Calculated properties

monoclinic HgPb₂S₅Sn₂ in #8 (-0.75% equibiaxial strain in (010)) was studied in HSE, where its lowest zone-centre optic mode frequency (negative when imaginary) equals 24.42 1/cm.
Within GGA-PBEsol, orthorhombic Pb₄S₃Se₂Sn in #44 (-2% equibiaxial strain in (100)) is found to have a lowest zone-centre optic mode frequency (negative when imaginary) of -58.95 1/cm.
Within GGA-PBEsol, In5P2As3 in I-4m2 is found to have a lowest zone-centre optic mode frequency (negative when imaginary) of 43.56 1/cm.
perovskite lanthanum indate (under uniaxial strain of -2.25% in the [100] direction, other dimensions fixed) was studied in r²SCAN, where its lowest zone-centre optic mode frequency (negative when imaginary) equals 75.95 1/cm, its relative permittivity ε_r (electronic contribution, averaged over directions) equals 4.455 and its static refractive index n(0) averaged over directions equals 2.111.
Within GGA-PBEsol, tetragonal Al₇MgSr₂ in #115 is found to have a lowest zone-centre optic mode frequency (negative when imaginary) of 64.63 1/cm, a basal-plane ρ_e-ph at 300 K of 13.92 uOhm cm, a c-axis ρ_e-ph at 300 K of 77.03 uOhm cm, an electron-phonon mass enhancement parameter λ of 0.227 and an electron mean free path at 300 K of 15.10 nm.
Within rVV10, Pb2Ca2IBr7 in Cm is found to have a lowest zone-centre optic mode frequency (negative when imaginary) of 22.28 1/cm.
cubic AgLaMgNa in #216 was studied in PET-MAD-S 1.6 (machine-learned potential), where its lowest zone-centre optic mode frequency (negative when imaginary) equals 70.84 1/cm.
Within GGA-PBEsol, tetragonal AsCd₂I in #122 (at 2 GPa) is found to have a lowest zone-centre optic mode frequency (negative when imaginary) of 20.45 1/cm.
trigonal Al₂Ga₂N₃P in #156 (+1.6% equibiaxial strain in (0001)) was studied in r²SCAN, where its lowest zone-centre optic mode frequency (negative when imaginary) equals 80.31 1/cm.
Within r²SCAN, rhombohedral Cu₃Ir₄ in #146 (at 5 GPa) is found to have a lowest zone-centre optic mode frequency (negative when imaginary) of 103.6 1/cm.
Within r²SCAN, GaAlBSb3 in Imm2 is found to have a lowest zone-centre optic mode frequency (negative when imaginary) of 59.16 1/cm.
Within r²SCAN, SrHSI in P63mc (on the lattice of SrHSBr) is found to have a lowest zone-centre optic mode frequency (negative when imaginary) of 39.62 1/cm.